Simulation summary

- the aqueous cleavage of the In-O bond of InF2(H2O)-OIn(OH)2(H2O) (a cluster model of In2O3) by H3PO4, 3 further explicit waters, etchant at 1 mol/L, a path on which the metal first binds the new group: PBE0-D3(BJ)/SMD//B3LYP-D4 (remark: this method missed its lab check; the metal has fewer neighbors than in many solids, so may react far more easily than its film; the metal may hold too few waters; ωB97M-V's barriers on metals are below measured ones; forms with a further bridge, which can be much lower, were left out) ΔG‡ at 25 °C (maximum rise in G from the reactants or any prior on- or off-path minimum) 30.3 kJ/mol, per-bond log10 TST rate (rate in s⁻¹) for 1 M etchant at T = 25 °C 7.5
- HO2⁻-mediated scission of Ti-N in Ti(OH)3-NH2 (oxidised-surface cluster model of Ti nitride) in water, without breaking the O-O bond of HO2⁻, 3 further explicit waters, etchant at 1 mol/L, an alternative to the lowest path found, a path on which the metal first binds the new group: ωB97M-V/C-PCM//B3LYP-D4 (remark: this method missed its lab check; the metal has fewer neighbors than in many solids, so may react far more easily than its film; the metal may hold too few waters; ωB97M-V's barriers on metals are below measured ones) ΔG‡ at 25 °C (maximum rise in G from the reactants or any prior minimum) 27.4 kJ/mol
- Si–N bond cleavage in SiF3-NHSi(CH3)3 (a cluster model of SiCN) by H3PO4 in aqueous solution, 3 further explicit waters, etchant at 1 mol/L, an alternative to the lowest path found, associative path: PBE0-D3(BJ)/SMD//B3LYP-D4 (remark: this method missed its lab check; rough, as a constrained structure stands in for a saddle; ωB97M-V's Si-N barriers are far below those from measured etch rates) ΔG‡ at 25 °C (maximum rise in G from the reactants or any prior minimum) 63.4 kJ/mol
- peracetic-acid-mediated oxidation of the Si-Si bond of SiF3-Si(GeH3)3 (cluster model for SiGe) in water, 3 further explicit waters, etchant at 1 mol/L, an alternative to the lowest path found, multistep oxidation: ωB97M-V/C-PCM//B3LYP-D4 (remark: this method missed its lab check) ΔG‡ at 25 °C (maximum rise in G from the reactants or any prior minimum) 64.4 kJ/mol
- the aqueous cleavage of the Ga-O bond of Ga(OH)2(H2O)-OSn(OH)3 (a cluster model of an oxide of In, Ga, Zn or Sn, such as IGZO or ITO) by HF2⁻, 3 further explicit waters, etchant at 1 mol/L, a path on which the metal first binds the new group: LC-ωPBE-D3(BJ)/SMD//B3LYP-D4 (remark: this method missed its lab check; the metal has fewer neighbors than in many solids, so may react far more easily than its film; the metal may hold too few waters; ωB97M-V's barriers on metals are below measured ones; forms with a further bridge, which can be much lower, were left out) ΔG‡ at 25 °C (maximum rise in G from the reactants or any prior minimum) 34.5 kJ/mol, per-bond log10 TST rate (rate in s⁻¹) for 1 M etchant at T = 25 °C 6.7
- aqueous Si(OH)2F-OSiH3 + HF2⁻ reaction (Si–O cleavage, SiO2 cluster model), 6 further explicit waters, etchant at 1 mol/L, associative path: PBE0-D3(BJ)/SMD//B3LYP-D4 (remark: this method missed its lab check) ΔG‡ at 25 °C (maximum rise in G from the reactants or any prior minimum) 37.5 kJ/mol, per-bond log10 TST rate (rate in s⁻¹) for 1 M etchant at T = 25 °C 6.2
- aqueous oxidation of the Si-Si bond of Si(OH)3-SiH2CH3 (a cluster model of carbon-doped silicon) by HO2⁻, 3 further explicit waters, etchant at 1 mol/L, multistep oxidation: ωB97M-V/C-PCM//B3LYP-D4 (remark: this method missed its lab check) ΔG‡ at 25 °C (maximum rise in G from the reactants or any prior minimum) 37.4 kJ/mol, per-bond log10 TST rate (rate in s⁻¹) for 1 M etchant at T = 25 °C 6.2
- Si(NH2)F2-N(SiH3)2 + N(CH3)4⁺/OH⁻ reaction in water (Si–N cleavage, silicon nitride cluster model), 3 further explicit waters, etchant at 1 mol/L, its parts already together, associative path: ωB97M-V/SMD//B3LYP-D4 (remark: this method missed its lab check; ωB97M-V's Si-N barriers are far below those from measured etch rates) ΔG‡ at 25 °C (maximum rise in G from the reactants or any prior minimum) 65.1 kJ/mol, per-bond log10 TST rate (rate in s⁻¹) for 1 M preassociated etchant at T = 25 °C 1.4
- Si-N bond breaking by acid hydrolysis (H3O⁺ in water, Si3N4 cluster model Si(OH)3-NHSiH3), 1 further explicit water, etchant at 1 mol/L, associative path: ωB97M-V/SMD//B3LYP-D4 (remark: this method missed its lab check; with so few waters the barrier may be far off; ωB97M-V's Si-N barriers are far below those from measured etch rates) ΔG‡ at 25 °C (maximum rise in G from the reactants or any prior minimum) 23.8 kJ/mol, per-bond log10 TST rate (rate in s⁻¹) for 1 M etchant at T = 25 °C 8.6, base-10 logarithm of the second-order rate constant per bond in L/(mol·s) from the Eyring equation at 25 °C and infinite dilution 8.6
- aqueous-phase reaction of H2O with Ge(GeH3)(OH)2-GeH3 (Ge cluster model) that breaks the Ge-Ge bond, 6 further explicit waters, in pure water, direct path with no adduct: ωB97M-V/C-PCM//B3LYP-D4 (remark: this method missed its lab check; ωB97M-V's barriers for Ge and SiGe are far above those from measured etch rates) ΔG‡ at 25 °C (maximum rise in G from the reactants or any prior minimum) 132.1 kJ/mol, per-bond log10 TST rate (rate in s⁻¹) in water alone at T = 25 °C -10.4
- the aqueous cleavage of the Si-N bond of Si(NH2)3-NH2 (a cluster model of silicon nitride) by HF2⁻, no further explicit waters, etchant at 1 mol/L, associative path: DLPNO-CCSD(T)/CBS//B3LYP-D4 plus ωB97M-V/SMD solvation (remark: this method missed its lab check; with so few waters the barrier may be far off; ωB97M-V's Si-N barriers are far below those from measured etch rates) ΔG‡ at 25 °C (maximum rise in G from the reactants or any prior minimum) 72.9 kJ/mol, per-bond log10 TST rate (rate in s⁻¹) for 1 M etchant at T = 25 °C 0.0
- aqueous oxidation of the Si-Sb bond of SiH2(OH)-SbH2 (a cluster model of antimony-doped silicon) by H2O2 with HF, 3 further explicit waters, etchant at 1 mol/L, its parts already together, a second alternative to the lowest path found, multistep oxidation: LC-ωPBE-D3(BJ)/SMD//B3LYP-D4 (remark: this method missed its lab check) ΔG‡ at 25 °C (maximum rise in G from the reactants or any prior minimum) 120.4 kJ/mol